First-principles data

Q: What does r²SCAN+rVV10 give for NaDySe2 (space group R-3m, no. 166)?
A: The shear modulus is 30 GPa and the Young's modulus is 74 GPa.